Computed values

With HISS, we obtain for a near-interface Si_C defect in SiO₂/4H-SiC(112̄0) (0.5 Å into the 4H-SiC from interface 1, at a site bonded to 4 Si) (remark: one site in one model; shallow levels aren't counted; includes a wider rearrangement of the stack; involves a charge that breaks a bond of the interface's own) a stable charge with the Fermi level at the VBM of 4H-SiC of 2 e and a stable charge with the Fermi level at the CBM of 4H-SiC of -2 e.